{"compound": "antiparallel bilayer PtSe₂ with AbC AcB stacking", "system": "sites lettered from the bottom, anions in capitals, doped by two symmetric gates, carriers at 300 K, atoms held fixed, steps are vacuum above minus below, each extrapolated to the plane midway between the outermost atoms", "method": "rev-vdW-DF2", "remark": "the same calculation in r2SCAN+rVV10 missed its lab check", "electrostatic potential difference across the stack at an electron concentration of 3×10¹³ cm⁻² [mV]": 74.1}
{"compound": "3R-stacked bilayer WS₂ (AbA BcB)", "system": "sites lettered from the bottom, anions in capitals, doped by two symmetric gates, carriers at 300 K, atoms held fixed, steps are vacuum above minus below, each extrapolated to the plane midway between the outermost atoms", "method": "rev-vdW-DF2", "remark": "the same calculation in r2SCAN+rVV10 missed its lab check", "electrostatic potential difference across the stack at an electron concentration of 3×10¹³ cm⁻² [mV]": -21.8}
{"compound": "3-layer MoSe₂ with AbA BcB CaC stacking", "system": "sites lettered from the bottom, anions in capitals, doped by two symmetric gates, carriers at 300 K, atoms held fixed, steps are vacuum above minus below, each extrapolated to the plane midway between the outermost atoms", "method": "r²SCAN+rVV10", "remark": "this method missed its lab check", "electrostatic potential difference across the stack at an electron concentration of 3×10¹³ cm⁻² [mV]": -22.8}
{"compound": "a 4-layer stack of MoS2 in AbA BcB CaC AbA stacking", "system": "sites lettered from the bottom, anions in capitals, doped by two symmetric gates, carriers at 300 K, atoms held fixed, steps are vacuum above minus below, each extrapolated to the plane midway between the outermost atoms", "method": "DFT (LDA)", "remark": "the same calculation in r2SCAN+rVV10 missed its lab check", "electrostatic potential difference across the stack at an electron concentration of 3×10¹³ cm⁻² [mV]": -80.7}
{"compound": "antiparallel WS₂-on-MoS₂ heterobilayer with AbA BaB stacking", "system": "sites lettered from the bottom, anions in capitals, strained to a common lattice, doped by two symmetric gates, carriers at 300 K, atoms held fixed, steps are vacuum above minus below, each extrapolated to the plane midway between the outermost atoms", "method": "r²SCAN+rVV10", "remark": "this method missed its lab check", "electrostatic potential difference across the stack at an electron concentration of 3×10¹³ cm⁻² [mV]": 281.8}